We ran B3LYP-D4/C-PCM on the first transition state in the aqueous cleavage of the Si-Si bond of SiH(SiH3)(OH)-SiH3 (a cluster model of silicon) by NH2O⁻ (3 further explicit waters, etchant at 1 mol/L, associative path; at this point: Si-O forms and H transfer) and found that its Si–Si distance to the leaving group is 2.350 angstrom, its imaginary-mode frequency νi (magnitude) is 104 1/cm, its Si···O distance for the bond being formed is 2.313 angstrom and its angle θ between the incipient bond and the bond to the leaving group (LG) is 83 degrees.
When the third TS in breaking the Si-Si bond of the silicon model cluster SiH2(SiH3)-SiH3 with OH⁻ ions in water (1 further explicit water, etchant at 1 mol/L, associative path; at this point: H transfer) is calculated with B3LYP-D4/C-PCM, the Si–Si distance to the leaving group is 4.038 angstrom and the imaginary-mode frequency νi (magnitude) is 1042 1/cm.